First-principles data

With DFT (r2SCAN), we obtain for an O atom (bonded to 1 In and 2 Ga; 3.10 Å from the defect) at interstitial H (charge +1; as a hydroxyl; nearest metals Ga at 2.4 Å, In at 2.7 Å, Ga at 3.3 Å, Zn at 3.5 Å and Ga at 3.7 Å) in a-InGaZnO4 at a low density of 4.75 g/cm³ (remark: not checked against measurements; a learned potential made the glass; without the cell's charged background, about 0.2 eV higher per unit of positive charge; with the core hole its sign may differ) an initial-state O 1s binding-energy shift (relative to its element's mean in the defect-free film) of -0.09 eV and an initial-state O 1s binding-energy shift (relative to the same atom without the defect) of 0.04 eV.